DFT results

With r2SCAN meta-GGA, we obtain for a substitutional Te atom paired with an O interstitial (Te(Si)–O(i)) in Si-I (total magnetic moment 0 μB for q = +2 and 1 μB for q = +1) (remark: such values missed their lab check) a structural relaxation energy of the q = +2 state from the atomic positions of the q = +1 state of 0.03 eV, a Huang–Rhys factor on the q = +2 potential energy surface, starting from the q = +1 structure of 1.4, a 1D effective phonon energy ħΩ, charge +2, +2/+1 CCD of 22 meV, a structural relaxation energy of the q = +1 state from the atomic positions of the q = +2 state of 0.03 eV, a Huang–Rhys factor on the q = +1 potential energy surface, starting from the q = +2 structure of 1.3 and a 1D effective phonon energy ħΩ, charge +1, +2/+1 CCD of 21 meV.

With r2SCAN meta-GGA, we obtain for a Fe interstitial (Fe(i)) in α-GaN (total magnetic moment 5 μB for q = +3 and 4 μB for q = +2) (remark: one charge would lose its carrier to a band; such values missed their lab check) a structural relaxation energy of the q = +3 state from the atomic positions of the q = +2 state of 0.54 eV, a Huang–Rhys factor on the q = +3 potential energy surface, starting from the q = +2 structure of 17, a 1D effective phonon energy ħΩ, charge +3, +3/+2 CCD of 25 meV, a structural relaxation energy of the q = +2 state from the atomic positions of the q = +3 state of 0.51 eV, a Huang–Rhys factor on the q = +2 potential energy surface, starting from the q = +3 structure of 16 and a 1D effective phonon energy ħΩ, charge +2, +3/+2 CCD of 25 meV.

With HISS, we obtain for Ag on Sn's site in rutile SnO2 (space group P42/mnm) (net spin 2 μB at charge -1 and 1 μB at charge -2) (remark: such values missed their lab check) a structural relaxation energy of the q = -1 state from the atomic positions of the q = -2 state of 0.95 eV, a Huang–Rhys factor on the q = -1 potential energy surface, starting from the q = -2 structure of 16, a 1D effective phonon energy ħΩ, charge -1, -1/-2 CCD of 52 meV, a structural relaxation energy of the q = -2 state from the atomic positions of the q = -1 state of 1.00 eV, a Huang–Rhys factor on the q = -2 potential energy surface, starting from the q = -1 structure of 19 and a 1D effective phonon energy ħΩ, charge -2, -1/-2 CCD of 48 meV.

With DD-r2SCAN, we obtain for a Cr-for-Al substitution (CrAl) in w-AlN (total magnetic moment 3 μB for q = 0 and 4 μB for q = -1) (remark: such values missed their lab check) a structural relaxation energy of the q = 0 state from the atomic positions of the q = -1 state of 0.86 eV, a Huang–Rhys factor on the q = 0 potential energy surface, starting from the q = -1 structure of 11, a 1D effective phonon energy ħΩ, charge 0, 0/-1 CCD of 72 meV, a structural relaxation energy of the q = -1 state from the atomic positions of the q = 0 state of 0.86 eV, a Huang–Rhys factor on the q = -1 potential energy surface, starting from the q = 0 structure of 12 and a 1D effective phonon energy ħΩ, charge -1, 0/-1 CCD of 67 meV.

Calculations on a Cl-for-O substitution (ClO) in alpha-Al2O3 (total magnetic moment 1 μB for q = 0 and 0 μB for q = -1) with HISS (remark: one charge is never the lowest (negative U); such values missed their lab check) yield a structural relaxation energy of the q = 0 state from the atomic positions of the q = -1 state of 2.05 eV, a Huang–Rhys factor on the q = 0 potential energy surface, starting from the q = -1 structure of 35, a 1D effective phonon energy ħΩ, charge 0, 0/-1 CCD of 53 meV, a structural relaxation energy of the q = -1 state from the atomic positions of the q = 0 state of 1.86 eV, a Huang–Rhys factor on the q = -1 potential energy surface, starting from the q = 0 structure of 29 and a 1D effective phonon energy ħΩ, charge -1, 0/-1 CCD of 59 meV.

Calculations on Pd on Mg's site in MgO (space group Fm-3m) (net spin 1 μB at charge +1 and 2 μB at charge 0) with r2SCAN meta-GGA (remark: such values missed their lab check) yield a structural relaxation energy of the q = +1 state from the atomic positions of the q = 0 state of 1.23 eV, a Huang–Rhys factor on the q = +1 potential energy surface, starting from the q = 0 structure of 17, a 1D effective phonon energy ħΩ, charge +1, +1/0 CCD of 65 meV, a structural relaxation energy of the q = 0 state from the atomic positions of the q = +1 state of 1.42 eV, a Huang–Rhys factor on the q = 0 potential energy surface, starting from the q = +1 structure of 20 and a 1D effective phonon energy ħΩ, charge 0, +1/0 CCD of 67 meV.

Calculations on Al on C's site in 4H-SiC (space group P63mc) (on the quasi-cubic site of C, net spin 0 μB at charge +5 and 1 μB at charge +4) with HISS (remark: it has rearranged away from the named sites; an unsure charge correction; such values missed their lab check) yield a structural relaxation energy of the q = +5 state from the atomic positions of the q = +4 state of 0.50 eV, a Huang–Rhys factor on the q = +5 potential energy surface, starting from the q = +4 structure of 8.4, a 1D effective phonon energy ħΩ, charge +5, +5/+4 CCD of 54 meV, a structural relaxation energy of the q = +4 state from the atomic positions of the q = +5 state of 0.50 eV, a Huang–Rhys factor on the q = +4 potential energy surface, starting from the q = +5 structure of 8.3 and a 1D effective phonon energy ħΩ, charge +4, +5/+4 CCD of 54 meV.

With HSE06 hybrid DFT, we obtain for a Sb-for-Y substitution (SbY) in cubic Y2O3 (space group Ia-3) (6-fold O-coordinated Y site, mean distance 2.28 Å, total magnetic moment 1 μB for q = -1 and 0 μB for q = -2) (remark: one charge is never the lowest (negative U); such values missed their lab check) a structural relaxation energy of the q = -1 state from the atomic positions of the q = -2 state of 1.06 eV, a Huang–Rhys factor on the q = -1 potential energy surface, starting from the q = -2 structure of 36, a 1D effective phonon energy ħΩ, charge -1, -1/-2 CCD of 24 meV, a structural relaxation energy of the q = -2 state from the atomic positions of the q = -1 state of 1.19 eV, a Huang–Rhys factor on the q = -2 potential energy surface, starting from the q = -1 structure of 37 and a 1D effective phonon energy ħΩ, charge -2, -1/-2 CCD of 27 meV.

Calculations on a S-for-O substitution paired with a vacant O site (SO–VO) in monoclinic HfO2 (at O sites with 3 Hf neighbors (average 2.08 Å) and 3 Hf neighbors (average 2.08 Å), spin moment 1 μB in the +3 charge state and 0 μB in the +2 charge state, with the +3 charge state in a metastable structure) with HISS (remark: it has rearranged away from the named sites; one charge is never the lowest (negative U); such values missed their lab check) yield a structural relaxation energy of the q = +3 state from the atomic positions of the q = +2 state of 1.14 eV, a Huang–Rhys factor on the q = +3 potential energy surface, starting from the q = +2 structure of 36, a 1D effective phonon energy ħΩ, charge +3, +3/+2 CCD of 26 meV, a structural relaxation energy of the q = +2 state from the atomic positions of the q = +3 state of 1.33 eV, a Huang–Rhys factor on the q = +2 potential energy surface, starting from the q = +3 structure of 40 and a 1D effective phonon energy ħΩ, charge +2, +3/+2 CCD of 28 meV.

Calculations on a Sb-for-Ga substitution (SbGa) in zinc-blende GaP (total magnetic moment 0 μB for q = 0 and 1 μB for q = -1) with HSE06 hybrid DFT (remark: from an extrapolated curve; such values missed their lab check) yield a structural relaxation energy of the q = -1 state from the atomic positions of the q = 0 state of 0.29 eV and a Huang–Rhys factor on the q = -1 potential energy surface, starting from the q = 0 structure of 29.

With HISS, we obtain for an As-for-O substitution (AsO) in wurtzite ZnO (space group P6_3mc) (total magnetic moment 0 μB for q = +3 and 1 μB for q = +2) (remark: it has rearranged away from the named sites; the same atoms are lower as another defect; a lower electronic state was found; one charge is never the lowest (negative U); from an extrapolated curve; such values missed their lab check) a structural relaxation energy of the q = +2 state from the atomic positions of the q = +3 state of 2.09 eV.

With HISS, we obtain for an Al-for-Si substitution paired with a vacant O site (AlSi–VO) in alpha-quartz SiO2 (total magnetic moment 1 μB for q = 0 and 0 μB for q = -1) (remark: one charge is never the lowest (negative U); such values missed their lab check) a structural relaxation energy of the q = 0 state from the atomic positions of the q = -1 state of 1.91 eV, a Huang–Rhys factor on the q = 0 potential energy surface, starting from the q = -1 structure of 47, a 1D effective phonon energy ħΩ, charge 0, 0/-1 CCD of 36 meV, a structural relaxation energy of the q = -1 state from the atomic positions of the q = 0 state of 2.29 eV, a Huang–Rhys factor on the q = -1 potential energy surface, starting from the q = 0 structure of 39 and a 1D effective phonon energy ħΩ, charge -1, 0/-1 CCD of 53 meV.

With DD-r2SCAN, we obtain for a vacant O site paired with a vacant O site (VO–VO) in ordered Hf0.5Zr0.5O2 (space group Pc) (on the O site with 2 Hf + 1 Zr neighbours at a mean 2.11 Å and the O site with 2 Hf + 2 Zr neighbours at a mean 2.19 Å, net spin 1 μB at charge -1 and 0 μB at charge -2, metastable configuration at charge -1) (remark: one charge is never the lowest (negative U); such values missed their lab check) a structural relaxation energy of the q = -1 state from the atomic positions of the q = -2 state of 0.75 eV, a Huang–Rhys factor on the q = -1 potential energy surface, starting from the q = -2 structure of 27, a 1D effective phonon energy ħΩ, charge -1, -1/-2 CCD of 19 meV, a structural relaxation energy of the q = -2 state from the atomic positions of the q = -1 state of 0.76 eV, a Huang–Rhys factor on the q = -2 potential energy surface, starting from the q = -1 structure of 28 and a 1D effective phonon energy ħΩ, charge -2, -1/-2 CCD of 19 meV.

Calculations on a N-for-O substitution paired with a vacant In site (NO–VIn) in cubic In2O3 (6-fold O-coordinated In site, mean distance 2.19 Å, total magnetic moment 0 μB for q = +2 and 1 μB for q = +1) with HISS (remark: it has rearranged away from the named sites; one charge is never the lowest (negative U); such values missed their lab check) yield a structural relaxation energy of the q = +2 state from the atomic positions of the q = +1 state of 1.68 eV, a Huang–Rhys factor on the q = +2 potential energy surface, starting from the q = +1 structure of 44, a 1D effective phonon energy ħΩ, charge +2, +2/+1 CCD of 35 meV and a 1D effective phonon energy ħΩ, charge +1, +2/+1 CCD of 39 meV.

Calculations on a Be-for-Zr substitution (BeZr) in monoclinic ZrO2 (space group P2_1/c) (total magnetic moment 0 μB for q = 0 and 1 μB for q = -1, metastable configuration at q = 0) with DD-r2SCAN (remark: it has rearranged away from the named sites; the same atoms are lower as another defect; a lower electronic state was found; one charge is never the lowest (negative U); such values missed their lab check) yield a structural relaxation energy of the q = 0 state from the atomic positions of the q = -1 state of 2.42 eV, a Huang–Rhys factor on the q = 0 potential energy surface, starting from the q = -1 structure of 38, a 1D effective phonon energy ħΩ, charge 0, 0/-1 CCD of 62 meV and a 1D effective phonon energy ħΩ, charge -1, 0/-1 CCD of 37 meV.

With HISS, we obtain for Li on C's site in C (space group Fd-3m) (net spin 3 μB at charge 0 and 2 μB at charge -1) (remark: the spin is unsure; a lower electronic state was found; such values missed their lab check) a structural relaxation energy of the q = 0 state from the atomic positions of the q = -1 state of 0.25 eV, a Huang–Rhys factor on the q = 0 potential energy surface, starting from the q = -1 structure of 3.7, a 1D effective phonon energy ħΩ, charge 0, 0/-1 CCD of 67 meV, a structural relaxation energy of the q = -1 state from the atomic positions of the q = 0 state of 0.32 eV, a Huang–Rhys factor on the q = -1 potential energy surface, starting from the q = 0 structure of 5.1 and a 1D effective phonon energy ħΩ, charge -1, 0/-1 CCD of 63 meV.

Calculations on a Pb-for-Cd substitution (PbCd) in sphalerite-type CdTe (total magnetic moment 0 μB for q = +2 and 1 μB for q = +1) with r2SCAN meta-GGA (remark: one charge would lose its carrier to a band; such values missed their lab check) yield a structural relaxation energy of the q = +2 state from the atomic positions of the q = +1 state of 0.16 eV, a Huang–Rhys factor on the q = +2 potential energy surface, starting from the q = +1 structure of 13, a 1D effective phonon energy ħΩ, charge +2, +2/+1 CCD of 11 meV, a structural relaxation energy of the q = +1 state from the atomic positions of the q = +2 state of 0.22 eV, a Huang–Rhys factor on the q = +1 potential energy surface, starting from the q = +2 structure of 17 and a 1D effective phonon energy ħΩ, charge +1, +2/+1 CCD of 12 meV.

Calculations on a Pd-for-Ga substitution (PdGa) in CuAu-type In0.5Ga0.5As (total magnetic moment 0 μB for q = +1 and 1 μB for q = 0) with HSE06 hybrid DFT (remark: such values missed their lab check) yield a structural relaxation energy of the q = +1 state from the atomic positions of the q = 0 state of 0.05 eV, a Huang–Rhys factor on the q = +1 potential energy surface, starting from the q = 0 structure of 3.3, a 1D effective phonon energy ħΩ, charge +1, +1/0 CCD of 12 meV, a structural relaxation energy of the q = 0 state from the atomic positions of the q = +1 state of 0.06 eV, a Huang–Rhys factor on the q = 0 potential energy surface, starting from the q = +1 structure of 3.6 and a 1D effective phonon energy ħΩ, charge 0, +1/0 CCD of 14 meV.

Calculations on antisite As on the Ga sublattice paired with a vacant Ga site (AsGa–VGa) in cubic GaAs (total magnetic moment 0 μB for q = -1 and 1 μB for q = -2) with HISS (remark: such values missed their lab check) yield a structural relaxation energy of the q = -1 state from the atomic positions of the q = -2 state of 0.19 eV, a Huang–Rhys factor on the q = -1 potential energy surface, starting from the q = -2 structure of 10, a 1D effective phonon energy ħΩ, charge -1, -1/-2 CCD of 18 meV, a structural relaxation energy of the q = -2 state from the atomic positions of the q = -1 state of 0.18 eV, a Huang–Rhys factor on the q = -2 potential energy surface, starting from the q = -1 structure of 10 and a 1D effective phonon energy ħΩ, charge -2, -1/-2 CCD of 17 meV.

Calculations on interstitial H next to interstitial O in β-Ga2O3 (space group C2/m) (net spin 0 μB at charge +1 and 1 μB at charge 0) with DD-r2SCAN (remark: a lower electronic state was found; one charge is never the lowest (negative U); such values missed their lab check) yield a structural relaxation energy of the q = +1 state from the atomic positions of the q = 0 state of 3.49 eV.

Calculations on a Bi-for-Si substitution (BiSi) in sinoite (Si2N2O) (total magnetic moment 0 μB for q = +1 and 1 μB for q = 0) with HISS (remark: such values missed their lab check) yield a structural relaxation energy of the q = +1 state from the atomic positions of the q = 0 state of 1.37 eV, a Huang–Rhys factor on the q = +1 potential energy surface, starting from the q = 0 structure of 52, a 1D effective phonon energy ħΩ, charge +1, +1/0 CCD of 23 meV, a structural relaxation energy of the q = 0 state from the atomic positions of the q = +1 state of 1.37 eV, a Huang–Rhys factor on the q = 0 potential energy surface, starting from the q = +1 structure of 46 and a 1D effective phonon energy ħΩ, charge 0, +1/0 CCD of 25 meV.

Calculations on antisite Ga on the Zn sublattice paired with antisite Zn on the Ga sublattice (GaZn–ZnGa) in InGaZnO4 (space group P2/m) (ordered cation arrangement, net magnetization 1 μB (q = +1), 0 μB (q = 0), local-minimum rather than ground-state structure for q = 0) with r2SCAN meta-GGA (remark: one charge would lose its carrier to a band; from an extrapolated curve; such values missed their lab check) yield a structural relaxation energy of the q = +1 state from the atomic positions of the q = 0 state of 0.35 eV and a Huang–Rhys factor on the q = +1 potential energy surface, starting from the q = 0 structure of 7.0.

Calculations on a Cd-for-Ti substitution (CdTi) in antiferrodistortive SrTiO3 (total magnetic moment 0 μB for q = 0 and 1 μB for q = -1) with r2SCAN meta-GGA (remark: one charge is never the lowest (negative U); depends on the cell's size; may include a distortion of the host itself; from an extrapolated curve; such values missed their lab check) yield a structural relaxation energy of the q = 0 state from the atomic positions of the q = -1 state of 3.79 eV and a structural relaxation energy of the q = -1 state from the atomic positions of the q = 0 state of 3.35 eV.

With HSE06 hybrid DFT, we obtain for C on Si's site next to a vacancy of N in beta-Si3N4 (space group P63/m) (on the N site with 3 Si neighbours at a mean 1.73 Å, net spin 1 μB at charge +2 and 0 μB at charge +1) (remark: one charge is never the lowest (negative U); from an extrapolated curve; such values missed their lab check) a structural relaxation energy of the q = +2 state from the atomic positions of the q = +1 state of 1.35 eV and a Huang–Rhys factor on the q = +2 potential energy surface, starting from the q = +1 structure of 35.